Task: estimate the PBEsol+DMFT result for TiZr2N (Immm).
Answer: maximum dynamically screened moment of a d shell in the paramagnetic state 0.156 Bohr magnetons, largest instantaneous d-electron local moment 1.551 Bohr magnetons and quasiparticle mass enhancement 1/Z 1.087

Q: What does r2SCAN meta-GGA give for Cu2HgSnTe4 (I-42m) (biaxial ε∥ = +1.5%, (001) plane)?
A: The wavenumber of the lowest-lying optical phonon at the Brillouin zone centre (negative if imaginary) is 36.43 cm⁻¹.

Q: What does r2SCAN meta-GGA give for Pt3Au6ZnHg2 (Cmm2)?
A: The maximum distance from Hg to its first-shell neighbors is 3.024 Å.

Task: estimate the HSE06 hybrid DFT result for Ga3Al2PAs4 (R3m).
Answer: calculated minimum direct band gap 1.937 eV

Task: estimate the r2SCAN+rVV10 result for MgGeSbAsO8 (Cm).
Answer: mean atomic volume 11.6 Å³ per atom

Task: estimate the GW (G0W0 from HSE06) result for PdPbF6 (R-3) (biaxial ε∥ = -1%, (0001) plane).
Answer: calculated energy gap 5.26 eV

Q: What does r2SCAN meta-GGA give for Cu3TaS2Te2 (Cmm2) (+1.5% [010] uniaxial strain) (remark: without LO-TO splitting)?
A: The ω_max(Γ) is 409 cm⁻¹.

Task: estimate the MEAM (force field) result for CsCl-type PdCu (biaxial ε∥ = -1%, (111) plane) (remark: without LO-TO splitting).
Answer: ω_max(Γ) 188 cm⁻¹